formula, symmetry, theory, result
Rh3Ga5, P-1, r²SCAN+rVV10, "maximum directional plasma frequency ωp,max 2.04 eV; plasma frequency anisotropy (ωp,max − ωp,min) 0.40 eV"
ZnAu2Cs, R-3m, r²SCAN+rVV10, "maximum directional plasma frequency ωp,max 5.57 eV; plasma frequency anisotropy (ωp,max − ωp,min) 4.06 eV"
Zn2Au2Cs, I4/mmm, r²SCAN+rVV10, "maximum directional plasma frequency ωp,max 5.08 eV; plasma frequency anisotropy (ωp,max − ωp,min) 0.82 eV"
AgLaSb2, P4/nmm, r²SCAN+rVV10, "maximum directional plasma frequency ωp,max 5.30 eV; middle plasma frequency divided by the lowest 5.2"
Pt2CsGe2, I4/mmm, r²SCAN+rVV10, "maximum directional plasma frequency ωp,max 4.02 eV; plasma frequency anisotropy (ωp,max − ωp,min) 2.29 eV"
Ir4Ba3Na, P63/mmc, r²SCAN+rVV10, "maximum directional plasma frequency ωp,max 9.31 eV; plasma frequency anisotropy (ωp,max − ωp,min) 7.85 eV"
TiW2NiB3, Cmc21, r²SCAN+rVV10, "maximum directional plasma frequency ωp,max 3.73 eV; plasma frequency anisotropy ωp,max/ωp,min 1.35"
NiMo2VB3, Cmcm, r²SCAN+rVV10, "maximum directional plasma frequency ωp,max 2.58 eV; plasma frequency anisotropy ωp,max/ωp,min 1.33"
Os2La2I, P63/mmc, r²SCAN+rVV10, "maximum directional plasma frequency ωp,max 2.56 eV; middle plasma frequency divided by the lowest 1.9"
Sn2La3Ge3, Cmcm, r²SCAN+rVV10, "maximum directional plasma frequency ωp,max 4.56 eV; plasma frequency anisotropy (ωp,max − ωp,min) 3.60 eV"
SrSn2, Cmcm, r²SCAN+rVV10, "maximum directional plasma frequency ωp,max 6.87 eV; plasma frequency anisotropy (ωp,max − ωp,min) 5.22 eV"
CoPtCu2Au7O2, R3m, r²SCAN+rVV10, "maximum directional plasma frequency ωp,max 7.18 eV; plasma frequency anisotropy (ωp,max − ωp,min) 6.01 eV"
Bi2CuAc, P4/nmm, r²SCAN+rVV10, "maximum directional plasma frequency ωp,max 6.01 eV; middle plasma frequency divided by the lowest 3.1"
Lu2CBi, P63/mmc, r²SCAN+rVV10, "maximum directional plasma frequency ωp,max 5.39 eV; plasma frequency anisotropy (ωp,max − ωp,min) 4.15 eV"
HgIr2La3C2, Pmmm, r²SCAN+rVV10, "maximum directional plasma frequency ωp,max 5.75 eV; plasma frequency anisotropy (ωp,max − ωp,min) 3.09 eV"
HfIn2SiTe, P4/nmm, r²SCAN+rVV10, "maximum directional plasma frequency ωp,max 5.36 eV; plasma frequency anisotropy (ωp,max − ωp,min) 2.96 eV"
Ga2Ag7Ti3, P4/mmm, r²SCAN+rVV10, "maximum directional plasma frequency ωp,max 5.32 eV; plasma frequency anisotropy (ωp,max − ωp,min) 2.99 eV"
AlB2-type Zn2Sc, -, r²SCAN+rVV10, "maximum directional plasma frequency ωp,max 6.93 eV; plasma frequency anisotropy (ωp,max − ωp,min) 1.95 eV"
In6Pd6Pr, P6/mmm, r²SCAN+rVV10, "maximum directional plasma frequency ωp,max 4.05 eV; plasma frequency anisotropy (ωp,max − ωp,min) 1.01 eV"